DFT results

[PBE+D3(BJ)] FeZnAsCl (#8), (001) plane strained biaxially by -1.2%: maximum local spin moment = 3.112 μ_B, total energy per atom referenced to zero strain = 1.200 meV atom⁻¹, mean biaxial stress (tension positive) = -0.783 GPa
[PBEsol+SOC] TiSnS3Se, sheet, +2% biaxial strain in its plane: electron work function = 5.97 eV
[DFT (PBEsol)] Mn2OS (#11), (100) plane strained biaxially by -0.8%: unit cell dimension a = 5.689 Å, b-axis length = 3.233 Å, c = 6.248 Å, calculated density = 5.022 g/cm^3, avg. NN distance rNN = 2.160 Å, minimum first-shell coordination distance d_min of O = 2.049 Å
[DFT (PBEsol)] TaTiRu2 (#123): cell volume per atom = 14.8 Å³/atom
[r2SCAN meta-GGA] Ca4CBr4 (I4/mmm): calculated density = 3.622 g/cm^3, avg. NN distance rNN = 2.804 Å, unit cell dimension a = 5.224 Å, c = 16.53 Å, mean first-shell distance ⟨R⟩ for the Br site = 3.295 Å
[DFT (PBEsol)] BiSb3Se3Te3, nanosheet, biaxial in-plane strain ε = -1.2%: reciprocal of the direction-averaged inverse hole effective mass = 0.225 m_e, total energy per atom referenced to zero strain = 2.568 meV atom⁻¹, average in-plane stress (tensile positive) = -1.040 N/m
[DFT-LDA] Zr2VWSe8, nanosheet (remark: not the ground state): N(E) within ~0.2 eV of EF = 0.619 states/eV per atom, spin polarization around the Fermi energy = 28.49 %
[HSE06 hybrid DFT] HfSnS2Se2, nanosheet: calculated Eg (direct) = 1.240 eV